DFT results

Ni2Si [Pnma], Cl migration by the interstitial mechanism by RPBE on rescaled r2SCAN geometries (remark: not checked against measurements; the small cell strains the interstitial, raising its energy; the small cell strains the saddle, raising its energy; an unconverged hop may be higher) => activation energy for migration along [010] neglecting zero-point energy 0.46 eV, activation energy for migration parallel to [010] including r2SCAN zero-point energy 0.46 eV
RhSi [Pnma], S migration by the interstitial mechanism, on the way S takes a site of Si and pushes that atom out by PBEsol on rescaled r2SCAN geometries (remark: not checked against measurements) => activation energy for migration along [010] neglecting zero-point energy 1.13 eV, activation energy for migration parallel to [010] including r2SCAN zero-point energy 1.09 eV